Computed values

* second transition state in the aqueous oxidation of the Si-H bond of Si(SiH3)F2-H (a cluster model of silicon) by ClO⁻, 3 further explicit waters, etchant at 1 mol/L, multistep oxidation; at this point: H-O forms, Si-H breaks and O-Cl breaks: ωB97M-V/SMD//B3LYP-D4 Si-H Wiberg bond order (bond to the leaving group) 0.55, intrinsic atomic orbital charge on the central Si 1.41 e, intrinsic atomic orbital charge on the leaving H -0.18 e
* the second transition state in the aqueous oxidation of the Si-H bond of Si(SiH3)(OH)2-H (a cluster model of silicon) by peracetic acid with HF, 3 further explicit waters, etchant at 1 mol/L, its parts already together, multistep oxidation; at this point: H-O forms, Si-H breaks, O-O breaks and 4 H transfers: ωB97M-V/SMD//B3LYP-D4 Si-H Wiberg bond order (bond to the leaving group) 0.57, intrinsic atomic orbital charge on the central Si 1.30 e, intrinsic atomic orbital charge on the leaving H -0.18 e
* second transition state in the aqueous oxidation of the Si-H bond of Si(OSiH3)3-H (a cluster model of silicon's native oxide) by H2SO5, 3 further explicit waters, etchant at 1 mol/L, its parts already together, multistep oxidation; at this point: H-O forms, Si-H breaks, O-O breaks and 2 H transfers: ωB97M-V/SMD//B3LYP-D4 Si-H Wiberg bond order (bond to the leaving group) 0.60, intrinsic atomic orbital charge on the central Si 1.66 e, intrinsic atomic orbital charge on the leaving H -0.20 e
* first intermediate in the aqueous cleavage of the Si-H bond of Si(CH3)3-H (a cluster model of hydrogen-rich SiC or SiCO) by F⁻, 3 further explicit waters, etchant at 1 mol/L, associative path; at this point: adduct: ωB97M-V/SMD//B3LYP-D4 Si-H Wiberg bond order (bond to the leaving group) 0.68, intrinsic atomic orbital charge on the central Si 1.30 e, intrinsic atomic orbital charge on the leaving H -0.34 e, Si-F Wiberg bond order (new bond) 0.27
* the intermediate in the aqueous oxidation of the Si-H bond of SiH3-H by H2O2 with NH3, 3 further explicit waters, etchant at 1 mol/L, its parts already together, multistep oxidation; at this point: adduct: ωB97M-V/SMD//B3LYP-D4 Si-H Wiberg bond order (bond to the leaving group) 0.90, intrinsic atomic orbital charge on the central Si 0.64 e, intrinsic atomic orbital charge on the leaving H -0.19 e, Si-O Wiberg bond order (new bond) 0.27
* first intermediate in the aqueous cleavage of the Si-H bond of Si(SiH3)F2-H (a cluster model of silicon) by acid hydrolysis with H3O⁺, 3 further explicit waters, etchant at 1 mol/L, associative path; at this point: adduct: ωB97M-V/SMD//B3LYP-D4 Si-H Wiberg bond order (bond to the leaving group) 0.88, intrinsic atomic orbital charge on the central Si 1.32 e, intrinsic atomic orbital charge on the leaving H -0.20 e, Si-O Wiberg bond order (new bond) 0.25
* transition state in the aqueous oxidation of the Si-H bond of SiH(SiH3)2-H (a cluster model of silicon) by H2O2 with HF, 3 further explicit waters, etchant at 1 mol/L, its parts already together, one-step oxidation; at this point: Si-O forms, H-O forms, Si-H breaks, O-O breaks and 4 H transfers: ωB97M-V/SMD//B3LYP-D4 Si-H Wiberg bond order (bond to the leaving group) 0.70, intrinsic atomic orbital charge on the central Si 0.48 e, intrinsic atomic orbital charge on the leaving H -0.12 e, Si-O Wiberg bond order (forming bond) 0.39
* SiH(SiH3)F-H(aq), before the bond indicated by the dash is attacked: ωB97M-V/SMD//B3LYP-D4 Si-H Wiberg bond order (bond to the leaving group) 0.92, intrinsic atomic orbital charge on the central Si 0.93 e, intrinsic atomic orbital charge on the leaving H -0.16 e, HOMO energy -10.294 eV, LUMO energy (may be a diffuse state) 0.876 eV